Calculated properties

Task: estimate the GGA-PBEsol result for a substitutional Si impurity at the Al site (Si<sub>Al</sub>) (site 3 of 4) in CuAl<sub>7</sub> intermetallic (C2/m) (under -3.6% of biaxial strain in the (001) plane ({111} on the underlying cubic axes), 14.3% Si).
Answer: density of states within about 0.4 eV of the Fermi energy 0.365 states/eV per atom

Task: estimate the GGA-PBEsol result for a neutral missing Te atom (V<sub>Te</sub>) in TaSTe (I-4m2) (24-atom cell) (remark: doubtful).
Answer: density of states within about 0.4 eV of the Fermi energy 0.505 states/eV per atom

Q: What does GGA-PBE give for Sb (C2/m) (under -1% of biaxial strain in the (10-10) plane) (remark: doubtful)?
A: The density of states within about 0.4 eV of the Fermi energy is 0.169 states/eV per atom.

Q: What does GGA-PBEsol give for ZrTi<sub>2</sub>CN<sub>2</sub> (P3m1)?
A: The density of states within about 0.4 eV of the Fermi energy is 0.352 states/eV per atom.

Task: estimate the WC result for lanthanum copper germanide (LaCu<sub>2</sub>Ge<sub>2</sub>) (I4/mmm).
Answer: density of states within about 0.4 eV of the Fermi energy 0.262 states/eV per atom

Task: estimate the GGA-PBEsol result for Ta<sub>3</sub>WMo<sub>2</sub> intermetallic (Amm2).
Answer: density of states within about 0.4 eV of the Fermi energy 0.668 states/eV per atom

Task: estimate the optB86b-vdW result for PbSiGe<sub>2</sub> (Cm).
Answer: density of states within about 0.4 eV of the Fermi energy 0.142 states/eV per atom

Task: estimate the r2SCAN meta-GGA result for a substitutional Ge impurity at the Si site (Ge<sub>Si</sub>) (next to 4 Si and 4 Ti) in ordered Zr<sub>0.25</sub>Ti<sub>0.75</sub>Si<sub>2</sub> (Amm2) (1 in 24).
Answer: density of states within about 0.4 eV of the Fermi energy 0.269 states/eV per atom

Q: What does PBE+D3 give for a substitutional Sb impurity at the Ge site (Sb<sub>Ge</sub>) in ordered Sn<sub>0.5</sub>Ge<sub>0.25</sub>Si<sub>0.25</sub> (Pmm2) (25% Sb)?
A: The density of states within about 0.4 eV of the Fermi energy is 0.180 states/eV per atom.

Task: estimate the GGA-PBE result for Zr<sub>2</sub>CN (Pmmm) (under +3% of biaxial strain in the (100) plane ({110} on the underlying cubic axes)).
Answer: density of states within about 0.4 eV of the Fermi energy 0.259 states/eV per atom

Task: estimate the r2SCAN meta-GGA result for Ti2GaAs3 (P-6m2).
Answer: density of states within about 0.4 eV of the Fermi energy 0.415 states/eV per atom

Task: estimate the r2SCAN meta-GGA result for a substitutional Cu impurity at the Mn site (Cu<sub>Mn</sub>) in manganese iron titanium oxide (MnFeTi<sub>2</sub>O<sub>6</sub>) (R3) (1 in 4).
Answer: density of states within about 0.4 eV of the Fermi energy 0.212 states/eV per atom, spin polarization ratio near the Fermi energy -90.49 %, total magnetic moment per cell 2 μ_B and highest spin magnetic moment among all atomic sites 3.765 μ_B

Task: estimate the GGA-PBE result for a substitutional Ga impurity at the Si site (Ga<sub>Si</sub>) (next to 3 C and 1 Si) in ordered Ge<sub>1.5</sub>Si<sub>1.5</sub>C (R3m) (1 in 12).
Answer: density of states within about 0.4 eV of the Fermi energy 0.090 states/eV per atom

Task: estimate the GGA-PBE result for a neutral Sn-on-Si antisite defect (Sn<sub>Si</sub>) (next to 2 Si and 2 Sn) in Sn<sub>6</sub>Ge<sub>3</sub>Si<sub>5</sub> (P1) (28-atom cell).
Answer: density of states within about 0.4 eV of the Fermi energy 0.114 states/eV per atom

Task: estimate the optB86b-vdW result for TiTaSi4 (F222).
Answer: density of states within about 0.4 eV of the Fermi energy 0.281 states/eV per atom

Q: What does GGA-PBE give for NiAg3In8 (P422)?
A: The density of states within about 0.4 eV of the Fermi energy is 0.416 states/eV per atom and the AgIn<sub>2</sub>–NiIn<sub>2</sub> mixing energy (I4/mcm endmembers as reference) is 16.17 meV/atom.